Simulation summary

Compound; Symmetry; Functional; Result
Tl2Hf2O5; C2/m; HSE; "calculated E_g^dir 3.21 eV; crystal density 7.97 g/cm3"
IrAsS; Pca21; GGA-PBE; formation energy per atom -0.58 eV atom⁻¹
BaNiO2; I212121; r2SCAN+U; "largest altermagnetic band splitting 0.21 eV; mean altermagnetic band splitting 0.040 eV; altermagnetic (AM) stabilisation energy ΔE = min(E_non-AM) − min(E_AM) 14.9 meV per magnetic atom"
BaPd2Ga; P63/mmc; r2SCAN+rVV10; formation energy per atom -0.69 eV atom⁻¹
ScTe; Fm-3m; r2SCAN+rVV10; formation energy per atom -1.29 eV atom⁻¹
LaRhZn2; Cmcm; GGA-PBE; formation energy per atom -0.55 eV atom⁻¹
LaPt4B; P6/mmm; GGA-PBE; atomic volume 17.0 Å^3/atom
Ba3Ir2O9; R-3m; r²SCAN; "crystal density 7.98 g/cm3; energy above the convex hull of competing phases 10 meV per atom; E_coh per atom 5.18 eV atom⁻¹"
TiBr2F; Immm; r2SCAN+U+rVV10; "max. atomic moment 0.67 μB; saturation magnetization 0.00 T; E(lowest non-FM order) − E(FM) -6 meV per magnetic atom"
BaPtSi; P213; r2SCAN+rVV10; net magnetic moment μ 0.00 μ_B/atom
Ca3NF3; Pm-3m; r2SCAN+rVV10; formation energy per atom -3.12 eV atom⁻¹
CoMoBr3Cl2; P-1; r2SCAN+rVV10; "max. atomic moment 2.40 μB; saturation magnetization 0.00 T"